Relaxed structures from a DFT study of the C vacancy at the Si core of the Frank partial of vacancy type in SiC (P63mc)

They can include metastable forms and reference structures, such as a clean host or a free molecule. Learned potentials proposed many of the starting structures, and made any amorphous part.

The defect in the dipole's cell (C359Si360), relaxed in r2SCAN:
719
Lattice="15.9459 -19.0004 0.0069 16.0182 19.0004 0.1043 0 0 12.3107" pbc="T T T"
C 15.933 -9.074 0.032
C 21.253 -8.999 0.05
Si 19.473 -8.437 0.049
C 14.194 -6.488 0.052
C 19.481 -6.549 0.074
Si 15.981 -5.93 0.071
Si 21.236 -5.869 0.076
C 16.03 -4.06 0.109
C 21.254 -4.003 0.098
C 10.708 -3.707 0.068
Si 17.795 -3.44 0.116
Si 12.548 -3.335 0.106
C 8.995 2.866 0.117
C 10.701 5.608 0.111
Si 7.122 5.746 0.062
C 21.299 5.83 0.146
C 16.018 5.922 0.13
Si 12.475 6.381 0.111
C 7.13 7.653 0.058
C 17.771 8.416 0.12
Si 10.679 8.682 0.067
C 17.875 -1.568 0.16
C 12.693 -1.509 0.19
Si 10.982 -0.869 0.237
Si 16.135 -0.938 0.169
Si 21.364 -0.922 0.16
C 16.129 0.927 0.204
Si 14.394 1.55 0.214
Si 19.55 1.53 0.247
C 14.299 3.409 0.167
C 19.509 3.389 0.196
Si 10.743 3.749 0.152
Si 21.259 3.972 0.174
Si 16.037 4.05 0.163
Si 17.784 6.527 0.171
C 11.047 0.919 0.295
C 21.288 0.905 0.322
Si 9.226 1.025 0.399
Si 6.355 0.229 1.22
C 4.492 -0.361 1.339
C 7.995 -3.319 1.404
C 2.626 -2.911 1.43
Si 4.453 -2.312 1.41
Si 0.788 0.324 1.418
C 25.258 0.461 1.351
C 16.782 -16.752 1.466
C 18.619 -14.201 1.517
C 13.231 -14.035 1.502
Si 15.03 -13.487 1.513
Si 20.408 -13.519 1.545
C 15.038 -11.568 1.543
C 9.729 -11.097 1.524
Si 13.281 -10.82 1.539
C 7.938 -8.387 1.501
Si 11.509 -8.146 1.541
C 6.158 -5.68 1.467
Si 7.965 -5.226 1.458
Si 24.23 -1.106 1.542
C 30.891 -0.305 1.531
Si 27.184 0.534 1.479
C 6.352 2.285 1.476
Si 2.665 2.877 1.466
Si 14.969 16.755 1.544
C 20.402 -11.589 1.571
Si 18.607 -10.997 1.56
C 18.597 -9.098 1.581
C 13.262 -8.929 1.557
C 23.927 -8.75 1.595
Si 16.828 -8.457 1.578
Si 22.119 -8.309 1.593
C 16.843 -6.568 1.607
C 22.118 -6.44 1.611
C 11.517 -6.264 1.558
Si 18.609 -5.939 1.617
Si 13.337 -5.831 1.594
Si 23.865 -5.714 1.598
C 18.646 -4.066 1.648
C 13.397 -3.982 1.641
C 23.844 -3.894 1.597
Si 20.397 -3.409 1.646
Si 9.815 -3.01 1.61
Si 25.497 -2.978 1.589
C 29.108 -2.932 1.559
C 27.365 2.524 1.566
Si 29.186 3.029 1.575
Si 8.043 3.308 1.629
Si 23.882 3.798 1.593
C 8.035 5.218 1.614
C 23.94 5.645 1.607
Si 25.757 6.005 1.611
Si 9.785 6.098 1.64
C 9.808 7.982 1.612
Si 7.988 8.372 1.596
C 15.128 8.422 1.602
C 20.42 8.379 1.635
Si 23.992 8.723 1.617
Si 13.337 8.943 1.61
Si 18.66 9.062 1.628
C 13.321 10.843 1.591
C 18.635 10.959 1.587
Si 11.512 11.298 1.591
Si 22.192 11.41 1.596
Si 16.855 11.628 1.582
C 11.495 13.214 1.582
C 16.837 13.551 1.568
Si 13.216 14.089 1.57
Si 18.634 14.158 1.554
Si 15.182 -3.419 1.655
C 15.279 -1.555 1.705
C 20.493 -1.549 1.692
Si 13.552 -0.916 1.729
Si 18.733 -0.945 1.706
Si 16.963 1.556 1.743
C 11.685 3.322 1.706
C 16.901 3.433 1.707
C 22.101 3.351 1.716
Si 13.415 3.99 1.699
Si 18.651 4.037 1.719
C 13.378 5.842 1.661
C 18.654 5.91 1.705
Si 15.131 6.535 1.657
Si 20.423 6.497 1.67
C 9.95 -1.179 1.806
C 13.572 0.926 1.762
C 18.699 0.917 1.772
Si 11.832 1.507 1.81
Si 22.174 1.507 1.902
C 8.765 -0.068 2.047
C 7.282 -0.558 2.61
Si 24.48 1.275 2.84
Si 7.178 -2.51 2.898
C 1.718 -0.325 2.946
Si 3.566 0.305 2.911
C 14.04 -16.689 3.003
Si 15.873 -16.097 3.011
C 15.913 -14.171 3.046
Si 12.381 -13.294 3.048
Si 8.839 -7.848 3.042
C 8.828 -5.949 3.017
Si 5.308 -4.949 2.998
C 5.343 -3.005 2.961
C 28.057 -0.267 3.038
C 3.588 2.237 2.996
Si 5.407 2.908 3.023
Si 17.713 -13.556 3.06
C 17.716 -11.637 3.092
C 12.378 -11.381 3.075
Si 15.941 -10.969 3.087
Si 21.267 -10.887 3.117
Si 10.629 -10.566 3.068
C 15.933 -9.074 3.11
C 21.252 -8.999 3.127
C 10.594 -8.675 3.074
Si 14.175 -8.365 3.103
Si 19.473 -8.437 3.126
Si 24.798 -8.042 3.135
C 14.194 -6.487 3.13
C 24.799 -6.171 3.136
Si 15.981 -5.93 3.149
Si 10.658 -5.57 3.095
Si 26.519 -5.268 3.128
C 10.708 -3.706 3.146
Si 22.991 -3.319 3.136
C 26.492 -3.338 3.124
Si 28.156 -2.331 3.094
C 23.156 -1.423 3.113
Si 29.959 0.359 3.068
C 24.7 3.093 3.109
Si 26.544 3.328 3.119
C 5.386 4.871 3.076
C 26.601 5.25 3.145
Si 7.122 5.746 3.14
C 7.131 7.653 3.134
Si 15.99 9.078 3.139
C 10.662 10.563 3.132
C 21.298 10.845 3.14
C 15.971 10.982 3.125
Si 14.172 11.555 3.125
Si 19.533 11.585 3.12
C 14.144 13.497 3.111
C 19.524 13.505 3.101
Si 15.925 14.19 3.102
C 15.9 16.119 3.084
Si 17.726 16.749 3.072
C 19.481 -6.549 3.152
Si 21.236 -5.869 3.153
C 16.03 -4.06 3.187
C 21.253 -4.003 3.176
Si 17.794 -3.44 3.194
Si 12.548 -3.336 3.185
C 17.874 -1.568 3.24
Si 16.134 -0.937 3.247
Si 21.36 -0.917 3.238
C 8.993 2.865 3.196
C 14.298 3.41 3.244
Si 10.738 3.746 3.231
Si 21.252 3.987 3.248
Si 16.036 4.055 3.239
C 10.693 5.605 3.19
C 21.279 5.848 3.212
C 16.014 5.928 3.206
Si 23.075 6.329 3.156
Si 12.461 6.376 3.192
Si 17.773 6.567 3.221
C 23.072 8.204 3.155
C 12.466 8.254 3.152
C 17.765 8.459 3.162
Si 10.66 8.682 3.151
Si 21.318 8.954 3.168
C 12.693 -1.51 3.269
Si 10.982 -0.87 3.316
C 16.129 0.928 3.282
Si 14.393 1.55 3.291
Si 19.544 1.545 3.32
C 19.498 3.414 3.264
C 11.046 0.919 3.374
C 21.281 0.912 3.4
Si 9.225 1.025 3.477
Si 6.356 0.232 4.298
C 4.493 -0.356 4.417
C 25.257 0.461 4.429
C 16.783 -16.752 4.543
C 6.161 -5.673 4.548
Si 7.967 -5.222 4.537
C 7.997 -3.315 4.482
C 2.625 -2.897 4.51
Si 4.456 -2.304 4.488
Si 0.789 0.325 4.496
Si 2.666 2.878 4.543
C 18.619 -14.2 4.595
C 13.232 -14.035 4.58
Si 15.031 -13.487 4.591
Si 20.409 -13.519 4.622
C 15.039 -11.568 4.621
C 20.403 -11.589 4.648
C 9.717 -11.094 4.605
Si 18.608 -10.997 4.638
Si 13.283 -10.82 4.616
C 13.262 -8.928 4.634
C 7.936 -8.384 4.582
Si 11.51 -8.144 4.619
C 11.517 -6.263 4.635
C 29.107 -2.928 4.636
Si 24.228 -1.105 4.619
C 30.891 -0.302 4.608
Si 27.184 0.534 4.557
C 6.352 2.286 4.554
C 27.366 2.523 4.644
C 16.837 13.564 4.644
Si 13.212 14.093 4.646
Si 18.635 14.181 4.635
Si 14.968 16.761 4.62
C 18.598 -9.097 4.659
C 23.924 -8.749 4.673
Si 16.829 -8.457 4.656
Si 22.118 -8.308 4.671
C 16.843 -6.568 4.684
C 22.117 -6.44 4.688
Si 18.61 -5.939 4.694
Si 13.338 -5.831 4.672
Si 23.864 -5.712 4.676
C 18.647 -4.066 4.726
C 13.397 -3.982 4.72
C 23.843 -3.892 4.675
Si 15.182 -3.418 4.733
Si 20.396 -3.407 4.724
Si 9.816 -3.009 4.688
Si 25.496 -2.977 4.666
Si 29.187 3.029 4.653
Si 8.042 3.308 4.708
Si 23.877 3.803 4.67
C 8.034 5.218 4.693
C 23.929 5.651 4.684
C 13.375 5.842 4.738
Si 25.75 6.007 4.689
Si 9.782 6.097 4.721
Si 15.126 6.538 4.734
Si 20.411 6.512 4.745
C 9.797 7.981 4.695
Si 7.983 8.373 4.676
C 15.107 8.424 4.671
C 20.403 8.395 4.709
Si 23.973 8.728 4.702
Si 13.319 8.944 4.685
Si 18.646 9.086 4.688
C 13.314 10.845 4.667
C 18.635 10.984 4.663
Si 11.506 11.301 4.668
Si 22.194 11.415 4.679
Si 16.851 11.642 4.657
C 11.492 13.216 4.659
C 15.279 -1.553 4.784
C 20.491 -1.546 4.77
Si 13.552 -0.915 4.807
Si 18.733 -0.938 4.783
C 13.572 0.927 4.84
C 18.699 0.929 4.848
Si 16.962 1.563 4.82
C 11.684 3.321 4.783
C 16.899 3.439 4.784
C 22.091 3.363 4.792
Si 13.414 3.991 4.777
Si 18.642 4.058 4.793
C 18.639 5.934 4.771
C 9.951 -1.178 4.884
Si 11.831 1.507 4.888
Si 22.168 1.516 4.978
C 8.766 -0.067 5.125
C 7.283 -0.556 5.688
Si 24.478 1.277 5.916
C 5.346 -2.998 6.039
Si 7.18 -2.507 5.976
C 1.718 -0.321 6.025
Si 3.567 0.307 5.99
C 14.041 -16.689 6.081
Si 15.874 -16.096 6.089
C 15.914 -14.171 6.124
Si 17.714 -13.556 6.138
Si 12.38 -13.294 6.124
Si 10.63 -10.565 6.143
Si 8.841 -7.846 6.12
C 8.829 -5.947 6.095
Si 5.31 -4.941 6.076
C 28.058 -0.266 6.115
Si 29.959 0.359 6.146
C 3.588 2.238 6.074
Si 5.407 2.908 6.102
C 17.717 -11.637 6.17
C 12.379 -11.381 6.151
Si 15.941 -10.969 6.165
Si 21.266 -10.887 6.196
C 15.934 -9.073 6.187
C 21.252 -8.998 6.205
C 10.595 -8.674 6.151
Si 14.176 -8.365 6.18
Si 19.473 -8.436 6.204
Si 24.796 -8.041 6.212
C 14.195 -6.487 6.208
C 19.481 -6.549 6.229
C 24.798 -6.17 6.213
Si 15.981 -5.93 6.227
Si 21.235 -5.868 6.231
Si 10.659 -5.569 6.174
Si 26.518 -5.266 6.205
C 10.709 -3.705 6.224
Si 22.991 -3.317 6.214
C 26.492 -3.336 6.201
Si 28.155 -2.328 6.171
C 23.155 -1.42 6.191
C 24.7 3.094 6.183
Si 26.544 3.328 6.194
C 5.386 4.871 6.155
C 26.6 5.25 6.22
Si 7.121 5.746 6.219
Si 23.063 6.336 6.236
C 7.129 7.653 6.215
C 23.039 8.213 6.244
C 12.463 8.256 6.233
C 17.731 8.473 6.198
Si 10.657 8.682 6.23
Si 15.964 9.088 6.19
C 10.66 10.564 6.209
C 21.287 10.854 6.221
C 15.963 10.996 6.197
Si 14.165 11.563 6.199
Si 19.532 11.608 6.193
C 14.141 13.505 6.187
C 19.526 13.524 6.176
Si 15.92 14.206 6.175
C 15.898 16.129 6.16
Si 17.726 16.755 6.152
C 16.031 -4.06 6.265
C 21.253 -4.002 6.253
Si 17.794 -3.439 6.271
Si 12.549 -3.334 6.263
C 17.874 -1.566 6.315
C 12.693 -1.509 6.348
Si 16.135 -0.934 6.325
Si 21.358 -0.914 6.314
C 8.994 2.866 6.274
C 14.3 3.413 6.321
C 19.488 3.438 6.344
Si 10.741 3.747 6.31
Si 21.245 4 6.327
Si 16.037 4.061 6.317
C 10.697 5.606 6.27
C 16.014 5.934 6.284
C 21.265 5.865 6.294
Si 12.467 6.379 6.274
Si 17.764 6.588 6.302
Si 21.26 8.969 6.263
Si 10.982 -0.869 6.395
C 16.129 0.933 6.36
Si 14.394 1.553 6.369
Si 19.539 1.559 6.399
C 11.047 0.92 6.454
C 21.275 0.917 6.475
Si 9.226 1.026 6.555
Si 6.356 0.232 7.377
C 4.493 -0.355 7.496
C 25.258 0.461 7.506
C 16.783 -16.751 7.622
C 6.159 -5.673 7.626
Si 7.966 -5.222 7.616
C 7.997 -3.316 7.56
C 2.627 -2.896 7.59
Si 4.456 -2.303 7.567
Si 0.788 0.326 7.575
Si 27.185 0.534 7.634
C 6.352 2.286 7.632
Si 2.665 2.878 7.622
C 18.619 -14.2 7.673
C 13.232 -14.035 7.657
Si 15.031 -13.487 7.668
Si 20.408 -13.519 7.701
C 15.04 -11.568 7.698
C 20.402 -11.589 7.727
C 9.72 -11.094 7.677
Si 18.608 -10.997 7.716
Si 13.283 -10.82 7.693
C 18.597 -9.097 7.737
C 13.263 -8.928 7.712
Si 16.829 -8.457 7.734
C 7.936 -8.383 7.658
Si 22.118 -8.308 7.749
Si 11.51 -8.144 7.696
C 11.518 -6.263 7.713
Si 13.338 -5.83 7.749
Si 25.497 -2.977 7.745
C 29.106 -2.925 7.713
Si 24.229 -1.104 7.697
C 30.891 -0.302 7.688
C 27.366 2.523 7.721
Si 29.187 3.029 7.73
Si 23.878 3.801 7.743
C 15.106 8.432 7.727
C 13.312 10.851 7.743
C 18.619 11.04 7.72
Si 11.505 11.303 7.744
Si 16.841 11.687 7.723
C 11.491 13.218 7.736
C 16.83 13.59 7.713
Si 13.21 14.099 7.724
Si 18.635 14.181 7.716
Si 14.969 16.761 7.701
C 23.925 -8.749 7.751
C 16.843 -6.568 7.762
C 22.117 -6.44 7.766
Si 18.61 -5.939 7.772
Si 23.865 -5.712 7.754
C 18.647 -4.066 7.803
C 13.398 -3.981 7.797
C 23.844 -3.892 7.752
Si 15.182 -3.417 7.81
Si 20.397 -3.407 7.801
Si 9.816 -3.009 7.766
C 20.492 -1.546 7.846
Si 8.043 3.309 7.786
C 8.034 5.219 7.771
C 23.93 5.648 7.755
C 13.392 5.848 7.82
Si 25.751 6.007 7.763
Si 9.784 6.098 7.799
Si 20.394 6.533 7.833
Si 15.15 6.553 7.818
C 9.801 7.982 7.776
Si 7.985 8.373 7.756
C 20.299 8.417 7.827
Si 23.978 8.728 7.771
Si 13.321 8.951 7.763
Si 18.448 9.172 7.765
Si 22.191 11.416 7.756
C 15.279 -1.553 7.86
Si 13.553 -0.912 7.886
Si 18.733 -0.939 7.858
C 13.574 0.932 7.92
C 18.698 0.926 7.921
Si 16.963 1.567 7.899
C 11.69 3.325 7.862
C 16.901 3.447 7.863
C 22.095 3.358 7.861
Si 13.423 3.997 7.856
Si 18.636 4.081 7.886
C 18.626 5.983 7.878
C 9.951 -1.178 7.962
Si 11.834 1.51 7.967
Si 22.17 1.513 8.051
C 8.765 -0.068 8.204
C 7.281 -0.559 8.766
Si 24.48 1.276 8.993
C 5.341 -3.007 9.117
Si 7.177 -2.511 9.053
C 1.717 -0.323 9.104
Si 3.566 0.306 9.068
Si 16.085 9.169 9.134
C 14.04 -16.689 9.159
Si 15.873 -16.096 9.167
C 15.913 -14.171 9.202
Si 17.713 -13.556 9.216
Si 12.38 -13.295 9.201
C 17.716 -11.637 9.248
C 12.379 -11.381 9.227
Si 15.941 -10.969 9.243
Si 10.631 -10.566 9.218
C 10.595 -8.675 9.228
Si 8.841 -7.848 9.196
C 8.83 -5.948 9.173
Si 5.305 -4.953 9.156
C 28.058 -0.266 9.194
Si 29.959 0.359 9.225
C 3.588 2.237 9.152
Si 5.407 2.908 9.18
C 5.386 4.871 9.232
C 15.899 16.123 9.244
Si 17.725 16.752 9.232
Si 21.266 -10.887 9.274
C 15.934 -9.074 9.265
C 21.252 -8.998 9.283
Si 14.176 -8.365 9.258
Si 19.473 -8.436 9.282
Si 24.799 -8.042 9.291
C 14.195 -6.487 9.285
C 19.481 -6.548 9.307
C 24.799 -6.171 9.291
Si 15.981 -5.93 9.304
Si 21.236 -5.868 9.309
Si 10.659 -5.57 9.251
Si 26.52 -5.268 9.284
C 16.031 -4.06 9.342
C 21.254 -4.002 9.33
C 10.708 -3.706 9.302
Si 17.795 -3.439 9.348
Si 12.549 -3.334 9.34
Si 22.992 -3.319 9.292
C 26.493 -3.338 9.28
Si 28.156 -2.329 9.25
C 23.157 -1.423 9.268
C 24.699 3.093 9.259
Si 26.544 3.327 9.271
C 26.6 5.25 9.295
C 10.701 5.609 9.346
Si 7.122 5.746 9.296
Si 23.071 6.329 9.306
Si 12.473 6.381 9.349
C 7.13 7.653 9.293
C 23.056 8.205 9.302
C 12.482 8.26 9.312
Si 10.669 8.683 9.31
Si 21.288 8.953 9.322
C 10.665 10.564 9.288
C 21.289 10.842 9.296
C 15.954 11.044 9.257
Si 14.16 11.573 9.275
Si 19.519 11.566 9.274
C 14.136 13.511 9.264
C 19.518 13.496 9.264
Si 15.921 14.196 9.259
C 17.875 -1.567 9.392
C 12.693 -1.509 9.425
Si 16.135 -0.935 9.401
Si 21.361 -0.917 9.392
C 16.131 0.93 9.435
Si 14.4 1.56 9.447
C 8.995 2.866 9.351
C 14.315 3.427 9.401
C 19.497 3.414 9.411
Si 10.743 3.749 9.387
Si 21.252 3.983 9.396
Si 16.061 4.08 9.4
C 21.277 5.842 9.357
C 16.063 5.977 9.373
Si 10.982 -0.868 9.472
C 11.046 0.92 9.531
Si 19.544 1.545 9.469
Si 17.862 6.612 9.523
C 21.28 0.912 9.551
Si 9.225 1.026 9.633
Si 6.355 0.229 10.454
C 7.995 -3.319 10.637
Si 4.452 -2.31 10.644
C 4.491 -0.36 10.573
C 25.258 0.46 10.583
C 16.782 -16.752 10.699
C 13.232 -14.035 10.734
Si 15.03 -13.487 10.745
C 7.937 -8.388 10.733
C 6.161 -5.681 10.702
Si 7.966 -5.225 10.692
C 2.624 -2.906 10.667
Si 0.788 0.325 10.653
Si 27.185 0.534 10.712
C 6.352 2.285 10.71
Si 2.665 2.878 10.699
C 18.618 -14.2 10.751
Si 20.408 -13.519 10.778
C 15.039 -11.569 10.776
C 20.402 -11.589 10.804
C 9.723 -11.097 10.752
Si 18.607 -10.997 10.794
Si 13.282 -10.82 10.77
C 18.597 -9.097 10.814
C 13.263 -8.929 10.789
C 23.927 -8.749 10.829
Si 16.828 -8.457 10.811
Si 22.119 -8.308 10.827
Si 11.51 -8.145 10.773
C 16.843 -6.568 10.839
C 22.118 -6.44 10.844
C 11.518 -6.264 10.79
Si 18.61 -5.939 10.849
Si 13.338 -5.831 10.827
Si 23.866 -5.714 10.832
C 23.845 -3.894 10.83
Si 9.815 -3.01 10.843
Si 25.497 -2.978 10.822
C 29.107 -2.928 10.794
Si 24.23 -1.105 10.774
C 30.89 -0.303 10.766
C 27.365 2.523 10.799
Si 29.187 3.029 10.808
Si 23.879 3.799 10.821
C 8.035 5.219 10.848
C 23.933 5.646 10.832
Si 25.753 6.005 10.839
Si 7.987 8.373 10.833
C 15.223 8.448 10.781
Si 23.982 8.722 10.843
Si 18.637 8.856 10.836
Si 13.383 8.953 10.817
C 13.328 10.847 10.82
C 18.602 10.856 10.771
Si 11.515 11.297 10.824
Si 22.193 11.409 10.829
Si 16.85 11.615 10.804
C 11.496 13.213 10.815
C 16.84 13.546 10.798
Si 13.213 14.094 10.804
Si 18.631 14.166 10.792
Si 14.969 16.758 10.78
C 18.647 -4.066 10.88
C 13.397 -3.982 10.874
Si 15.182 -3.418 10.887
Si 20.397 -3.408 10.879
C 15.279 -1.554 10.937
C 20.493 -1.548 10.924
Si 18.734 -0.942 10.936
Si 8.043 3.308 10.863
C 11.692 3.327 10.937
C 16.905 3.432 10.943
C 22.095 3.353 10.94
Si 13.425 4 10.932
C 13.396 5.855 10.892
Si 9.786 6.099 10.875
Si 20.449 6.464 10.92
Si 15.158 6.561 10.886
C 9.805 7.982 10.851
C 20.441 8.343 10.876
C 9.95 -1.179 11.039
Si 13.553 -0.913 10.961
C 13.574 0.93 10.993
C 18.702 0.922 11
Si 11.835 1.51 11.043
Si 16.963 1.556 10.976
Si 18.662 4.008 10.968
C 18.693 5.848 10.991
Si 22.171 1.508 11.13
C 8.764 -0.07 11.281
C 7.279 -0.561 11.844
Si 7.174 -2.516 12.13
Si 3.565 0.303 12.145
Si 24.481 1.275 12.071
C 14.04 -16.689 12.237
Si 15.873 -16.096 12.244
C 8.829 -5.95 12.25
Si 5.301 -4.966 12.228
C 5.337 -3.015 12.193
C 1.717 -0.326 12.181
C 3.587 2.236 12.229
C 15.913 -14.171 12.279
Si 17.713 -13.556 12.294
Si 12.381 -13.295 12.279
C 17.716 -11.637 12.325
C 12.379 -11.381 12.305
Si 15.94 -10.969 12.32
Si 10.631 -10.567 12.296
C 10.595 -8.676 12.305
Si 14.175 -8.365 12.336
Si 8.841 -7.85 12.273
Si 10.658 -5.571 12.329
Si 28.156 -2.331 12.328
C 23.159 -1.426 12.346
C 28.057 -0.267 12.272
Si 29.959 0.359 12.302
Si 5.407 2.907 12.257
C 24.699 3.093 12.338
Si 26.544 3.327 12.35
C 5.386 4.871 12.309
Si 19.516 11.523 12.333
C 14.146 13.494 12.343
C 19.514 13.467 12.323
Si 15.928 14.184 12.335
C 15.901 16.115 12.318
Si 17.725 16.747 12.307
Si 21.266 -10.887 12.351
Si 24.802 -8.044 12.368
C 24.801 -6.173 12.369
Si 26.521 -5.27 12.362
Si 22.993 -3.321 12.369
C 26.492 -3.339 12.357
C 26.601 5.25 12.374
Si 23.087 6.323 12.392
C 23.08 8.198 12.389
C 12.501 8.26 12.374
Si 21.323 8.941 12.403
Si 16.014 9.074 12.369
C 10.669 10.562 12.365
C 21.295 10.829 12.367
C 15.978 10.976 12.357
Si 14.178 11.552 12.358
